Simulation summary

Q: What does r²SCAN give for RbLi₂H₃ (Immm)?
A: The volumetric mass density is 2.138 g/cm³, the mean nearest-neighbour (NN) spacing is 2.119 Å, the unit-cell edge length a is 3.962 Å, the unit-cell parameter b is 3.977 Å, the cell length c is 10.09 Å and the avg. NN distance at the Li site (5 neighbors) is 2.044 Å.

Task: estimate the r²SCAN result for LaPdSiN (P4/nmm).
Answer: volumetric mass density 7.128 g/cm³, mean nearest-neighbour (NN) spacing 2.087 Å, unit-cell edge length a 3.962 Å, cell length c 8.531 Å and avg. NN distance at the Pd site (4 neighbors) 2.425 Å